Formula	Space group	Case	Method	Remark	Result	lab value
VWMnGe	F-43m, #216	-	DFT (r2SCAN)	not the ground state; doubtful	density of states N(E) averaged over approximately EF ± 0.2 eV 0.784 states/eV per atom; mean magnitude of the group velocity on the Fermi surface 3.271 10⁵ m/s	-
Mn3FeAl4	P4/mmm, #123	uniaxially strained by -1.5% along [001]	PET-OMat-S (machine-learned potential)	doubtful: it relaxed to a cell whose proportions differ from the given one's by over 8%	E_strained − E_unstrained 0.480 meV per atom; uniaxial stress (tension positive) -0.707 GPa	-
Au4Pd4Ge	I4/mmm, #139	-	hybrid DFT (HSE06)	-	density of states N(E) averaged over approximately EF ± 0.2 eV 0.286 states/eV per atom	-
tetragonal BaTiO3	-	-	DFT (PBEsol)	-	formation energy per atom -3.23 eV per atom	formation enthalpy = -1641 kJ/mol (tetragonal)
C6H14O5	C2, #5	3 GPa	rVV10	-	V/N 6.9 Å^3/atom	-
InPSTe2	Imm2, #44	0.5 GPa	DFT (r2SCAN)	-	longest S–X distance (X = first-shell neighbor) 2.952 Å; volumetric strain -2.777 %	-
Cs2AgSiBr5Cl	I4mm, #107	-	hybrid DFT (HSE06)	doubtful: this method may have relaxed the cell to another structure than the given one	elastic stiffness c33 9.63 GPa; elastic stiffness c44 7.62 GPa	-
Fe5Sn	P-3m1, #164	-3% (0001) biaxial strain	DFT (PBEsol)	-	V/N 12.0 Å^3/atom	-
VPtS2Te2	P2/m, #10	-	vdW-DF-cx	-	net spin moment 0.25 Bohr magnetons per atom	-
AgGaSnSe4	Imma	-	DFT (r2SCAN)	-	bulk modulus 63 GPa	-
RuO2	P42/mnm, #136	strained +2.25% in shear between [100] and [001]	LDA (VWN)	-	density of states N(E) averaged over approximately EF ± 0.2 eV 0.596 states/eV per atom	-
PtCuO2	R-3m, #166	-	DFT (PBEsol)	without LO-TO splitting	top zone-centre optical mode 613 cm-1	-
GeAs2Te4	R-3m, #166	+0.5% (0001) biaxial strain	rev-vdW-DF2	-	V/N 27.9 Å^3/atom	-
C44H34N2O6	P-1, #2	-	rVV10	-	formation energy per atom -0.23 eV per atom	-
NaAgRuCl6	P312	-	DFT (PBEsol)	-	formation energy per atom -0.81 eV per atom	-
GaCoF6	R-3, #148	-	DFT (r2SCAN)	-	V/N 11.6 Å^3/atom	-
Mg5Zn	Amm2, #38	-	DFT (PBEsol)	-	V/N 20.7 Å^3/atom	-
VSe	Cmcm, #63	uniaxially strained by +1.5% along [010]	DFT (PBEsol)	-	longest V–X distance (X = first-shell neighbor) 2.574 Å; mean transverse strain ε_trans -0.411 %	-
Li2HgSiSe4	Ama2	-	DFT (PBEsol)	doubtful	hole conductivity effective mass (directional harmonic mean) 0.627 m_0	-
Hg3Cd2Se5	R-3m, #166	-	DFT (PBEsol)	doubtful: the average over energy may be far from the value at the Fermi level itself, and can even change the other way	density of states N(E) averaged over approximately EF ± 0.2 eV 0.427 states/eV per atom	-
Ga6PAs5	Cm	-3% biaxial strain in the (010) plane, other dimensions held	PET-OMat-S (machine-learned potential)	-	E_strained − E_unstrained 21.08 meV per atom; average in-plane normal stress (+ tensile, − compressive) -5.161 GPa	-
HfZrTiSiS8	I-4, #82	-	DFT (r2SCAN)	-	V/N 19.3 Å^3/atom	-
LaRu2In2B	P4/mmm	-	BEEF-vdW	-	density of states N(E) averaged over approximately EF ± 0.2 eV 0.386 states/eV per atom	-
FeSbO4	I41md, #109	-	DFT (LDA)	-	maximum spin magnetic moment on a single atom 3.545 Bohr magnetons	-